DFT results

Pb8Te (lead telluride) [I4/mmm, No. 139] by PET-MAD-S 1.6 (machine-learned potential) -> formation energy 0.00 eV per atom
Cd5STe4 [Cm, No. 8], (010) face, 6.8 Å slab by DFT (LDA) (remark: doubtful: it includes the strain energy of another functional's geometry) -> surface energy 0.45 J/m²